Calculated properties

| formula | symmetry | functional | remark | ω_max(Γ) [cm⁻¹] |
|---|---|---|---|---|
| copper aluminum ditelluride (CuAlTe2) | R3m, No. 160 | PET-OMAD-S (machine-learned potential) | without LO-TO splitting | 366 |
| Li2CdSiSe4 | I-4, No. 82 | PET-OMat-S+D3(BJ) (machine-learned potential) | without LO-TO splitting | 413 |
| Cu2CdPbS2Se2 | Fmm2, No. 42 | GGA-PBEsol | without LO-TO splitting | 286 |
| MnFe2Si | Fm-3m | PET-OMat-S (machine-learned potential) | without LO-TO splitting | 339 |